First-principles data

| crystal | system | method | remark | result |
|---|---|---|---|---|
| bare TiN(100) | surface Ti atom (bonded to 5 N, and to S of the adsorbate; 0.1 Å below the adsorbate-free surface's top heavy atom) beside intact adsorbed MeSH, coverage 0.86 per nm² | r²SCAN ΔSCF on r²SCAN+rVV10 geometries | its lab check passed, but had no case like this | E_B(Ti 2p3/2) − E_B(substrate Ti 2p3/2) 0.07 eV; ΔBE_initial(Ti 2p3/2) vs. substrate peak 0.14 eV; final-state (screening) contribution to the Ti 2p3/2 binding energy shift from the substrate line -0.07 eV |
| bare C54-TiSi2(001) | surface Ti atom (bonded to H and 7 Si, and to C of the adsorbate; 0.1 Å below the adsorbate-free surface's top heavy atom) beside reacted Ta(NtBu)(NEt2)3 (split into C12H29N3Ta (on Si and Ti) and C4H10N (on Si and Ti)), coverage 0.64 per nm² | PBEsol ΔSCF on r²SCAN+rVV10 geometries | its lab check passed, but had no case like this; the thin slab distorts; the surface is metastable, as it has a lower form; other products may be lower | E_B(Ti 2p3/2) − E_B(substrate Ti 2p3/2) 0.23 eV |